Calculated properties

wurtzite AlN(0001) thin-film capacitor with its top and bottom Al(111) electrodes shorted together, 8 cation planes thick, fcc Al strained to fit the film, abrupt single-domain model, polarized from bottom to top, with one N vacancy in the layer of cation plane 5 from the bottom, one per 58 Å², neutral cell, planes counted from the interface that the polarization points away from by r2SCAN+rVV10 (remark: not checked against measurements; an electrode reconstructed) => out-of-plane polar cation–anion displacement δ_z in cation plane 1 0.54 angstrom, out-of-plane polar cation–anion displacement δ_z in cation plane 2 0.55 angstrom, out-of-plane polar cation–anion displacement δ_z in cation plane 3 0.55 angstrom, out-of-plane polar cation–anion displacement δ_z in cation plane 4 0.55 angstrom, out-of-plane polar cation–anion displacement δ_z in cation plane 5 0.61 angstrom, out-of-plane polar cation–anion displacement δ_z in cation plane 6 0.63 angstrom